DFT results

1. InGaZnO4 (P2/m), F_O-Li_Zn complex, Ga and Zn ordered in rows, charge 0, on the O site with 1 Zn at 1.98 Å and 3 In at 2.15 to 2.17 Å, atom: O with 2 Ga at 1.87 Å, 1 Li at 1.97 Å and 1 Zn at 2.28 Å, 2.0 Å from the defect: PBEsol ΔSCF on r2SCAN geometries (remark: such values missed their lab check) core-level O 1s binding-energy shift (relative to the same site in the perfect crystal) -0.48 eV, core-level O 1s binding-energy shift (relative to the mean over O's sites in the perfect crystal) -0.21 eV